Calculated properties

formula, symmetry, system, method, calculated widest gap near the Fermi level [eV], calculated gap between filled and empty levels [eV]
AgScRb2F6, R-3, "neutral Rb-site vacancy, 40-atom cell", r2SCAN+rVV10, 4.137, 0.000
Zn2BeMgTe4, P3m1, "neutral antisite Be on the Zn sublattice (site 1 of 2), 32-atom cell", DD-PBE0, 2.641, 2.641